DFT results

Compound, Space group, Case, Theory, Result
TiNbFe4Sn2, P4/mmm, (201) surface plane, r2SCAN meta-GGA, surface energy σ 1.9 J/m²
AgBi2GaO5, P2_1, -, r²SCAN+rVV10, net magnetic moment μ 0.0 μB per atom
silicon ditelluride, P2_1/c, -, r²SCAN+rVV10, heat of formation -0.1 eV atom⁻¹
NbFe2Rh3, P4/mmm, -, r2SCAN meta-GGA, heat of formation -0.3 eV atom⁻¹
ScIn3Se6, C2/m, -, r²SCAN+rVV10, heat of formation -1.0 eV atom⁻¹
CuTi2SbO6, P1, -, r²SCAN+rVV10, calculated density 5.55 g/cm^3; energy relative to competing phases 62 meV per atom; cohesive energy 5.82 eV atom⁻¹; DOS at the Fermi level 0.03 per eV per atom
Mn2GeO4, I-42d, -, HSE06 hybrid DFT, theoretical E_gap 3.3 eV
Mn2Co4RhGa8, P4/mmm, -, r2SCAN meta-GGA, cell volume per atom 13 Å^3/atom
Ca2NiCoN2, P4_2/mnm, -, DFT (PBEsol), theoretical E_gap 0.0 eV
Ta10Si3, Fmmm, NSP calculation, r²SCAN+rVV10, heat of formation -0.4 eV atom⁻¹
PrZn3, Pnma, (101) surface plane, r2SCAN meta-GGA, work function Φ 3.5 eV
Ag2SnTe3, P-3m1, -, r²SCAN+rVV10, calculated density 6.54 g/cm^3; energy relative to competing phases 111 meV per atom; cohesive energy 2.93 eV atom⁻¹; DOS at the Fermi level 0.33 per eV per atom
ScNiIr5SnB, Imm2, -, r2SCAN meta-GGA, bulk modulus K 252 GPa
ErMn2, P6_3/mmc, -, r2SCAN meta-GGA, "energy gain ΔE of the spin-spiral (SS) state vs. the lowest collinear state 0.0 meV per magnetic atom; spin-spiral turn angle between the closest neighbors that turn, measured from collinear alignment 0.00 degrees; spin-spiral rotation angle per unit length 0 ° per nm"
Ti4Mn5FeSi2, P2/m, -, r2SCAN meta-GGA, calculated density 5.86 g/cm^3; cohesive energy 4.45 eV atom⁻¹; DOS at the Fermi level 0.55 per eV per atom
ScWP2, P1, NSP calculation, r²SCAN+rVV10, theoretical E_gap 0.0 eV
FePd2Cu, P4/mmm, -, r2SCAN meta-GGA, heat of formation -0.1 eV atom⁻¹
Hf2Si, Pnma, -, r2SCAN meta-GGA, bulk modulus K 139 GPa
CuSn2As2, R-3m, -, rev-vdW-DF2, calculated density 6.55 g/cm^3; energy relative to competing phases 105 meV per atom; DOS at the Fermi level 0.40 per eV per atom
Sr2ZrReO6, I4/m, -, HSE06 hybrid DFT, theoretical lowest direct bandgap 2.28 eV
Ba2Fe3IrAs4, C222, -, DFT (PBEsol), cell volume per atom 19 Å^3/atom
Pt3Se2, P-1, -, r²SCAN+rVV10, DOS at the Fermi level 0.33 per eV per atom
MoFe2Ga4, I4/mmm, -, r2SCAN meta-GGA, largest site-resolved magnetic moment 2.78 μ_B; saturation magnetization 0.58 T; spin polarization ratio at the Fermi energy (absolute value) 42 %; energy of the lowest non-ferromagnetic order relative to the ferromagnetic state 25 meV per magnetic atom
zincblende manganese(II) telluride, -, -, the relaxation of a second structure type (r²SCAN+rVV10), DFT energy gap change upon transition to the B1 (rock-salt) phase -1.39 eV; ΔV/V for the transformation to the NaCl-type structure -21.2 %
Hf3SiO8, I-42m, (112) surface, r2SCAN meta-GGA, surface energy σ 1.7 J/m²
BeMnFeO4, Pnma, -, r²SCAN+U, cell volume per atom 9 Å^3/atom
Fe2Co3In, P-3m1, "double counting: fixed, bands: pbesol, kelvin: 600", "PBEsol+DMFT at 600 K with a fixed double counting, paramagnetic", "DMFT spectral gap in the paramagnetic state 0.0 eV; maximum persistent local moment μ_loc (one Cartesian component, paramagnetic DMFT) 2.58 μ_B; largest instantaneous local magnetic moment along one axis from DMFT 2.79 μ_B"
manganese disilicide, Fddd, -, r2SCAN meta-GGA, net magnetic moment μ 0.0 μB per atom
RbMoO2, R-3m, -, r²SCAN+U, cell volume per atom 15 Å^3/atom
Ni2ZrCN4, Pmm2, -, r²SCAN+rVV10, cell volume per atom 15 Å^3/atom
ScNi2Al2Si, P6/mmm, -, r2SCAN meta-GGA, net magnetic moment μ 0.0 μB per atom
Cu2PtSi, I4/mcm, -, r2SCAN meta-GGA, calculated density 11.39 g/cm^3; energy relative to competing phases 96 meV per atom; cohesive energy 4.78 eV atom⁻¹; DOS at the Fermi level 0.38 per eV per atom